According to r2SCAN, KCu$_2$AsS$_3$ [P$\bar{1}$] has a ΔH$_f$ of -0.6 eV atom⁻¹. At the r²SCAN+rVV10 level, RbAgLaBr$_5$ [C2/c] shows an energy separation between the two highest valence bands of 0.04 eV.